First-principles data

We ran r2SCAN+SOC on cubic Ba2IrO6 in Fm-3m, cubic and found that its electronic density of states near the Fermi level (within about 0.4 eV) is 0.513 states/eV per atom.

We ran vdW-DF on silver replacing magnesium in tetragonal BaMgGa in P4/nmm, tetragonal (substituted fraction x = 1/8) and found that its electronic density of states near the Fermi level (within about 0.4 eV) is 0.735 states/eV per atom.

We ran MS1 on tetragonal ordered In0.5Ga0.5Sn in P4/mmm, tetragonal (remark: doubtful: the k-mesh, or the interpolation on it, may be too coarse) and found that its electronic density of states near the Fermi level (within about 0.4 eV) is 0.385 states/eV per atom.

When SrAgZnSi2 in I-4m2 is calculated with HSE06, the electronic density of states near the Fermi level (within about 0.4 eV) is 0.188 states/eV per atom.

We ran BLYP on trigonal SrCu2SnSb2 in P-3m1, trigonal and found that its electronic density of states near the Fermi level (within about 0.4 eV) is 0.192 states/eV per atom.

When triclinic Au5Ag2In6Sb2 in P1, triclinic is calculated with HSE06, the electronic density of states near the Fermi level (within about 0.4 eV) is 0.271 states/eV per atom.

When trigonal TiSn3S7Te in P3m1, trigonal is calculated with LDA, the electronic density of states near the Fermi level (within about 0.4 eV) is 0.319 states/eV per atom.

When Ge substituting for As (site 1 of 2) in In4NAs3 in Amm2 (1 in 12) is calculated with WC, the electronic density of states near the Fermi level (within about 0.4 eV) is 0.226 states/eV per atom.

When a neutral aluminum vacancy in monoclinic Hf3Rh2NiInAl2 in Cm, monoclinic (supercell of 27 atoms) is calculated with PBEsol, the electronic density of states near the Fermi level (within about 0.4 eV) is 0.540 states/eV per atom.

When a neutral Ta vacancy (9-fold site) in Ta5B2P in Fmmm (32-atom cell) is calculated with HSE06, the electronic density of states near the Fermi level (within about 0.4 eV) is 0.243 states/eV per atom.

When rhodium replacing niobium in L12 NbRu3 (substituted fraction x = 1/8) is calculated with HSE06, the electronic density of states near the Fermi level (within about 0.4 eV) is 0.821 states/eV per atom.

When monoclinic Ta2WGe3Si3 in C2, monoclinic is calculated with HSE06, the electronic density of states near the Fermi level (within about 0.4 eV) is 0.217 states/eV per atom.